Crystal & Space group & System & Theory & Remark & γ_surf [J m-2] & observed \\
\hline
NbSiC2 & P63mc & (10-10) surface plane, 5.5 Å thin film & PBEsol & doubtful: it includes the strain energy of another functional's geometry & 1.91 & - \\
sinoite (disilicon dinitride oxide) & - & (0 1 0) surface plane, 11.1 Å thin film & r2SCAN+D4 & doubtful: it includes the strain energy of another functional's geometry & 2.42 & - \\
In2PSb & P3m1 & (11-20) surface, 8.7 Å film & PBEsol & - & 0.39 & - \\
TaWO4 & Cmmm & (010) surface, 7.1 Å film & PBE & - & 1.14 & - \\
MgSiO3 & R3c & (11-20) surface, 7.3 Å film & r2SCAN & - & 1.26 & - \\
wurtzite magnesia & - & (11-20) surface plane, 9.9 Å thin film & r2SCAN & - & 1.55 & MgO (Fm-3m): mean surface energy = 1 J/m² (298 K, in vacuum or inert gas) \\
LaYO3 (lanthanum yttrium oxide) & P3m1 & (11-20) surface plane, 3.8 Å thin film & LDA & - & 1.23 & - \\
ReGe2 & C2/m & (1 0 0) surface plane, 4.0 Å thin film & SevenNet-0 (machine-learned potential) & doubtful & 1.13 & - \\